1. Y2Pt2In [P4/mbm]: PBEsol + SOC unscreened plasma energy ħω_pl 3.8 eV, rms Fermi velocity √⟨v_F²⟩ 0.40 ×10⁶ m/s, ħω_ln 9.7 meV, α²F(ω)/ω-weighted RMS phonon energy 12 meV, λ⟨ω²⟩ 88 meV², λ-weighted median phonon energy 9.3 meV
2. Bi3InSe6 [R3m]: HSE06 + SOC intrinsic carrier density at 300 K 1.3e+16 per cm³, intrinsic carrier density at 600 K 6.8e+17 per cm³, intrinsic carrier density at 900 K 3.9e+18 per cm³
3. Sr3Lu4O9 [R32]: HSE06 hybrid DFT optical dielectric constant 3.52, refr. index 1.88, linear birefringence 0.029, below-gap reflectance 0.093, electronic part of the polarisability (α_el) 26.7 Å³ per formula unit
4. Ga2Al2GeO8 [C2/m], at 300 K: r2SCAN meta-GGA frequency ω at which the normalized cumulative κ_L reaches 50% 92 cm^-1, frequency ω at which the normalized cumulative κ_L reaches 90% 238 cm^-1
5. BeSiSb2 [I-42d], conduction-band electrons: HSE06 + SOC (S²σ/τ)_max at T = 300 K 5.9 ×10¹⁰ W/(m K² s), (S²σ/τ)_max at T = 600 K 25 ×10¹⁰ W/(m K² s), (S²σ/τ)_max at T = 900 K 57 ×10¹⁰ W/(m K² s)
6. Ho2Cu(SO4)2(TeO3)2 [P-1], at 300 K: r2SCAN meta-GGA lattice thermal conductivity along the a axis 2.7 W/(m·K), b-direction phonon thermal conductivity k_ph 1.8 W/(m·K), lattice thermal conductivity along the c axis 1.9 W/(m·K)
7. BiMgCo3O8 [R-3m], 600 K: r²SCAN+U median MFP of heat-carrying phonons 23 nm, median speed of heat-carrying phonons 3.4 km s⁻¹, median lifetime of heat-carrying phonons 7.4 ps
8. PrRhGe3 [I4mm]: r2SCAN meta-GGA SC gap with 4f magnetism ignored 0.063 meV, superconducting penetration depth λ_L (4f moments omitted) 57 nm, coherence length ξ neglecting 4f moments 1500 nm, electronic specific heat coefficient γ including electron-phonon enhancement 5.3 mJ/(K² mol of formula units), spin-summed density of states at the Fermi energy 0.32 per eV per atom, unscreened plasma energy ħω_pl 4.1 eV